Formula, Symmetry, Case, Theory, Remark, Result
Sn1 Te2 Y3, C2/m, "Bi_Y (site 2 of 2), 1 in 15", DFT-r2SCAN, -, a-axis lattice constant 7.612 Å; unit cell dimension b 13.29 Å; unit-cell parameter c 4.408 Å; average distance from the dopant site to its 6 nearest neighbors 3.263 Å; per-atom volume change ΔV/V0 1.563 %
MgSnN2, I-42d, "Ga substituting for Sn, 1 in 8", DFT-r2SCAN, -, a-axis lattice constant 4.795 Å; unit-cell parameter c 9.557 Å; average distance from the dopant site to its 4 nearest neighbors 1.974 Å; per-atom volume change ΔV/V0 -1.456 %
Au1 Pd3 Sb8, R-3, "Pb_Sb (next to 1 Au, 2 Pd and 1 Sb), 1 in 16", DFT-r2SCAN, -, a-axis lattice constant 9.303 Å; unit-cell parameter c 11.46 Å; average distance from the dopant site to its 4 nearest neighbors 2.831 Å; per-atom volume change ΔV/V0 0.713 %
monoclinic lanthanum tantalate, P2_1/c, "K_La, 1 in 4", DFT-r2SCAN, -, a-axis lattice constant 7.711 Å; unit cell dimension b 5.798 Å; unit-cell parameter c 7.848 Å; average distance from the dopant site to its 8 nearest neighbors 2.792 Å; per-atom volume change ΔV/V0 3.682 %
Mg7 Y1 Zn5, C2, -, DFT-r2SCAN, -, a-axis lattice constant 10.90 Å; unit cell dimension b 9.648 Å; unit-cell parameter c 5.378 Å
Cr3 Ge2 Hf1, P6_3/mmc, -, DFT-PBEsol, doubtful, a-axis lattice constant 3.993 Å; unit-cell parameter c 12.54 Å
NbAu2, P6/mmm, "Sn substituting for Nb, 1 in 9", DFT-r2SCAN, -, a-axis lattice constant 4.689 Å; unit-cell parameter c 2.756 Å; average distance from the dopant site to its 14 nearest neighbors 3.030 Å; per-atom volume change ΔV/V0 1.663 %
Ba1 In1 P1, P4/nmm, -, DFT-r2SCAN, -, a-axis lattice constant 4.595 Å; unit-cell parameter c 9.491 Å; density 4.692 g/cc; average nearest-neighbor distance 2.724 Å; minimum interatomic distance 2.460 Å
Al2 La5 Ru3, I2_13, -, DFT-r2SCAN, -, a-axis lattice constant 9.949 Å
HfO2, P42/nmc, "V substituting for Hf, 1 in 16", DFT-HSE06, -, a-axis lattice constant 3.571 Å; unit-cell parameter c 5.228 Å; average distance from the dopant site to its 4 nearest neighbors 1.813 Å; per-atom volume change ΔV/V0 0.537 %
ZnGeO3, Pnma, "Ti substituting for Ge, 1 in 8", DFT-HSE06, -, a-axis lattice constant 5.091 Å; unit cell dimension b 7.324 Å; unit-cell parameter c 5.002 Å; average distance from the dopant site to its 6 nearest neighbors 1.945 Å; per-atom volume change ΔV/V0 0.864 %
Ba3 Nb2 O9 Sr1, P-3m1, -, DFT-r2SCAN, -, a-axis lattice constant 5.959 Å; unit-cell parameter c 7.656 Å
Ca4 Sn1 Te5, I4/mmm, "Sr_Ca (site 1 of 2), 5% Sr", DFT-r2SCAN, -, a-axis lattice constant 4.534 Å; unit-cell parameter c 32.08 Å; average distance from the dopant site to its 6 nearest neighbors 3.278 Å; per-atom volume change ΔV/V0 0.879 %
CrMn2Al, P4/mmm, "Ga substituting for Al, 25% Ga", DFT-r2SCAN, doubtful, a-axis lattice constant 3.104 Å; unit-cell parameter c 5.964 Å; average distance from the dopant site to its 14 nearest neighbors 2.843 Å; per-atom volume change ΔV/V0 0.090 %
CaPt4Si2, P42/mnm, -, DFT-r2SCAN, -, a-axis lattice constant 7.798 Å; unit-cell parameter c 3.781 Å
AgCu15Al4, P4/mmm, -, DFT-r2SCAN, -, a-axis lattice constant 3.647 Å; unit-cell parameter c 18.43 Å